a-InGaZnO4 cooled at a rate of 3 × 10¹² K/s, O atom (neighbours Ga at 1.90 Å (which has 4 O), Ga at 1.90 Å (4 O), Ga at 1.98 Å (4 O)), quenched sample no. 3, free of defects, convolved with a 1 eV broadening function, energies calibrated on the observed peak of ZnO; r2SCAN with half a core hole (remark: not checked against measurements; a learned potential made the glass); peak cross-section of the O K-edge absorption (1st of 2 peaks): 1.22 Mb; peak cross-section of the O K-edge absorption (2nd of 2 peaks): 1.36 Mb